formula, case, method, remark, result
I4/mcm Ir₃Si (001)/Ibam Ba₂ZnBi₂ (010) interface, -, r2SCAN+rVV10 with HSE06 band edges, this method failed a lab check: a barrier's change between two metals on one substrate, barrier height Φ_Bn 0.28 eV; barrier height Φ_Bp -0.25 eV
Ga substituting for Si at the NiSi(212)/Si(001) interface, areal density 1.69 × 10¹⁴ cm⁻², HSE06, this method puts another site lower; an idealized interface; the same calculation in r2SCAN failed its lab check, n-type SBH 0.76 eV; hole barrier height 0.39 eV
P4/mmm Sr₂Nb₅O₉ (001)/F4̄3m TaRuSb (110) interface, -, r2SCAN+rVV10 with HSE06 band edges, this method failed a lab check: a barrier's change between two metals on one substrate, barrier height Φ_Bn 0.89 eV; barrier height Φ_Bp 0.36 eV
"HfSi2 on Si(110), with segregated Sb", -, r2SCAN with HSE06 band edges, this method failed its lab check, barrier height Φ_Bn 0.31 eV; barrier height Φ_Bp 0.81 eV